Calculated properties

CoSnSi in P21/m by DFT (PBEsol) → mean distance d_avg of the 10 nearest atoms from the Sn site 2.928 Å
Sn2Mg in C2/c by DFT (PBEsol) → mean distance d_avg of the 10 nearest atoms from the Sn site 3.211 Å